Calculated properties

Task: estimate the r2SCAN result for Sr2PdZn2P3 (P6_3/mmc).
Answer: interband ε2 (3 eV) 12 and interband ε2 (5 eV) 9.0

Q: What does r2SCAN give for TiMnFeSi (F-43m)?
A: The interband ε2 (3 eV) is 25 and the interband ε2 (5 eV) is 12.

Task: estimate the r2SCAN result for CoPdSb (P4/nmm).
Answer: interband ε2 (0.5 eV) 23, interband ε2 (0.75 eV) 29, interband ε2 (1 eV) 50, interband ε2 (1.25 eV) 43, interband ε2 (1.5 eV) 26 and interband ε2 (2 eV) 21

Q: What does r2SCAN give for MgRhP (Pnma)?
A: The interband ε2 (3 eV) is 9.6 and the interband ε2 (5 eV) is 8.2.

Task: estimate the r2SCAN result for Rh5GeB2 (Immm).
Answer: interband ε2 (3 eV) 15 and interband ε2 (5 eV) 10

Task: estimate the r2SCAN+rVV10 result for AuTeSe (P3m1).
Answer: interband ε2 (0.5 eV) 156, interband ε2 (0.75 eV) 66, interband ε2 (1 eV) 65, interband ε2 (1.25 eV) 47, interband ε2 (1.5 eV) 23 and interband ε2 (2 eV) 9.9

Q: What does r2SCAN give for Ti3Ga2Al (Cmmm)?
A: The interband ε2 (3 eV) is 13 and the interband ε2 (5 eV) is 13.

Q: What does r2SCAN give for MnRuGe (P-62m)?
A: The interband ε2 (0.5 eV) is 15, the interband ε2 (0.75 eV) is 14, the interband ε2 (1 eV) is 13, the interband ε2 (1.25 eV) is 17, the interband ε2 (1.5 eV) is 19 and the interband ε2 (2 eV) is 21.

Task: estimate the r2SCAN result for SrMg2In9 (P4/mmm).
Answer: interband ε2 (0.5 eV) 170, interband ε2 (0.75 eV) 119, interband ε2 (1 eV) 85, interband ε2 (1.25 eV) 50, interband ε2 (1.5 eV) 31 and interband ε2 (2 eV) 14

Q: What does r2SCAN give for LaEuRu4Si4 (P4/mmm)?
A: The interband ε2 (0.5 eV) is 45, the interband ε2 (0.75 eV) is 23, the interband ε2 (1 eV) is 28, the interband ε2 (1.25 eV) is 15, the interband ε2 (1.5 eV) is 12 and the interband ε2 (2 eV) is 16.

Q: What does r2SCAN give for MgPd6Sb (P4/mmm)?
A: The interband ε2 (0.5 eV) is 35, the interband ε2 (0.75 eV) is 38, the interband ε2 (1 eV) is 47, the interband ε2 (1.25 eV) is 56, the interband ε2 (1.5 eV) is 35 and the interband ε2 (2 eV) is 24.

Q: What does r2SCAN give for B11 TiAg (P4/nmm)?
A: The interband ε2 (0.5 eV) is 40, the interband ε2 (0.75 eV) is 28, the interband ε2 (1 eV) is 26, the interband ε2 (1.25 eV) is 28, the interband ε2 (1.5 eV) is 31 and the interband ε2 (2 eV) is 28.

Task: estimate the r2SCAN result for Sr3Pt2Sn7 (Cmmm).
Answer: interband ε2 (3 eV) 14 and interband ε2 (5 eV) 5.8

Q: What does r2SCAN give for LaPtGe (P-6m2)?
A: The interband ε2 (0.5 eV) is 48, the interband ε2 (0.75 eV) is 50, the interband ε2 (1 eV) is 38, the interband ε2 (1.25 eV) is 23, the interband ε2 (1.5 eV) is 16 and the interband ε2 (2 eV) is 10.

Q: What does r2SCAN give for YGaSn2 (P4/mmm)?
A: The interband ε2 (3 eV) is 13 and the interband ε2 (5 eV) is 6.9.

Q: What does r2SCAN give for MgPtCu2 (I-4m2)?
A: The interband ε2 (0.5 eV) is 10, the interband ε2 (0.75 eV) is 24, the interband ε2 (1 eV) is 38, the interband ε2 (1.25 eV) is 26, the interband ε2 (1.5 eV) is 18 and the interband ε2 (2 eV) is 16.

Q: What does r2SCAN+rVV10 give for BaGeSb (P-6m2)?
A: The interband ε2 (3 eV) is 12 and the interband ε2 (5 eV) is 5.6.

Q: What does r2SCAN give for La3Pt8Ag (R3m)?
A: The interband ε2 (0.5 eV) is 55, the interband ε2 (0.75 eV) is 39, the interband ε2 (1 eV) is 35, the interband ε2 (1.25 eV) is 32, the interband ε2 (1.5 eV) is 32 and the interband ε2 (2 eV) is 20.

Task: estimate the r2SCAN+rVV10 result for Sr4GaBi4 (P42/nmc).
Answer: interband ε2 (3 eV) 11 and interband ε2 (5 eV) 7.7

Q: What does r2SCAN give for Hf2RuAu (P4/mmm)?
A: The interband ε2 (3 eV) is 11 and the interband ε2 (5 eV) is 12.

Task: estimate the r2SCAN result for PdAu6Al (Amm2).
Answer: interband ε2 (3 eV) 9.0 and interband ε2 (5 eV) 5.1

Task: estimate the r2SCAN+rVV10 result for Y3Te4 (I4/mmm).
Answer: interband ε2 (0.5 eV) 0.47, interband ε2 (0.75 eV) 0.17, interband ε2 (1 eV) 0.12, interband ε2 (1.25 eV) 0.25, interband ε2 (1.5 eV) 1.5 and interband ε2 (2 eV) 5.7

Q: What does r2SCAN give for Ag4Au7Al (P-3m1)?
A: The interband ε2 (0.5 eV) is 100, the interband ε2 (0.75 eV) is 41, the interband ε2 (1 eV) is 25, the interband ε2 (1.25 eV) is 16, the interband ε2 (1.5 eV) is 11 and the interband ε2 (2 eV) is 4.8.

Q: What does r2SCAN give for LaRuC2 (Amm2)?
A: The interband ε2 (3 eV) is 13 and the interband ε2 (5 eV) is 7.4.